First-principles data

When the oxygen-oxygen pair (O_N–O_N) in wurtzite AlN (charge +1, spin 1/2, about Cs symmetry, nucleus: Al with 4 N at 1.88 to 1.90 Å, 5.3 Å from the atom with the most spin) is calculated with DD-PBE0 on HSE06 geometries (remark: this charge is never the stable one; the isotropic part lacks core polarization), the ²⁷Al isotropic hyperfine coupling constant is 41.9 MHz and the ²⁷Al anisotropic hyperfine constant b (A∥ = a + 2b) is 2.07 MHz.
We ran DD-PBE0 on HSE06 geometries on C on O's site next to Cl on O's site in alpha-Al2O3 (space group R-3c) (charge 0, spin 1/2, about C1 symmetry, nucleus: Al with 5 O at 1.84 to 2.22 Å and 1 C at 1.97 Å, 1.97 Å from the atom with the most spin) (remark: the isotropic part lacks core polarization) and found that its ²⁷Al isotropic hyperfine coupling constant is 29.6 MHz and its ²⁷Al anisotropic hyperfine constant b (A∥ = a + 2b) is 4.54 MHz.